First-principles data

Q: What does r2SCAN meta-GGA give for Cd5SSe5Zn (#146)?
A: The density ρ is 5.372 g/cm³, the average distance from each atom to its closest neighbor is 2.526 Å, the length of lattice vector a is 7.367 Å, the lattice parameter c is 20.80 Å and the average Zn-site bond length (4 nearest neighbors) is 2.466 Å.

Q: What does HSE06 hybrid DFT give for Br2Cl2Cs2Sn (#139)?
A: The theoretical smallest valence-to-conduction band gap at the same k-point is 2.094 eV.

Task: estimate the r2SCAN meta-GGA result for Cr6MnCoSn4 (I4mm) (remark: doubtful).
Answer: N(E) within ~0.4 eV of E_F 0.673 states/eV per atom, degree of spin polarisation around E_F 46.48 % and largest local magnetic moment (spin contribution) 2.654 Bohr magnetons

Q: What does PET-OMAD-S (machine-learned potential) give for RhSi3Sr (#107) (remark: without LO-TO splitting)?
A: The top zone-centre optical mode is 337 cm⁻¹.

Q: What does r2SCAN meta-GGA give for ScSbO4 (P21/c)?
A: The average electron effective mass is 0.48 m_e.

Task: estimate the r2SCAN+D3(BJ) result for BTe (#164).
Answer: density ρ 5.460 g/cm³, average distance from each atom to its closest neighbor 1.988 Å, length of lattice vector a 3.568 Å and average Te-site bond length (3 nearest neighbors) 2.300 Å

Task: estimate the r2SCAN meta-GGA result for HgMg2S3 (#9).
Answer: volume per atom 23.7 Å^3/atom

Q: What does N12 give for PtAgZn2 (Fm-3m)?
A: The lowest optical-branch frequency at the BZ center (negative for an imaginary mode) is 107.0 cm⁻¹.

Task: estimate the HSE06 hybrid DFT result for InSn (P4/mmm) (remark: doubtful: it includes the strain energy of another functional's geometry).
Answer: formation energy 0.08 eV atom⁻¹

Q: What does DFT (PBEsol) give for In2SSe2 (#9)?
A: The highest Gamma-point phonon wavenumber of the calculated cell is 335.1 cm⁻¹.

Task: estimate the HISS result for SrPt3Ga2 (P6/mmm).
Answer: N(E) within ~0.2 eV of E_F 0.209 states/eV per atom, VRH shear modulus G 70.68 GPa, Hill Young's modulus E_H 182.2 GPa, elastic modulus C11 228.2 GPa, elastic modulus C12 76.17 GPa and elastic modulus C13 102.8 GPa

Q: What does HSE06 hybrid DFT give for Lu2S2Se (#71)?
A: The theoretical electronic band gap is 2.71 eV.

Q: What does PET-MAD-S 1.6 (machine-learned potential) give for ordered Nb0.5Ta0.5Mo2 (#65)?
A: The lowest optical-branch frequency at the BZ center (negative for an imaginary mode) is 137.6 cm⁻¹.

Q: What does MACE-MPA-0 (machine-learned potential) give for ordered LaGe0.5Si0.5 (#26)?
A: The volume per atom is 26.0 Å^3/atom.

Q: What does r2SCAN-L give for C4Hf3Mo (#47)?
A: The N(E) within ~0.2 eV of E_F is 0.372 states/eV per atom.

Task: estimate the DFT (PBEsol) result for Al2In (#12).
Answer: aggregate shear-wave velocity V_S 1.541 km s⁻¹ and Debye characteristic temperature from elastic data 193.5 K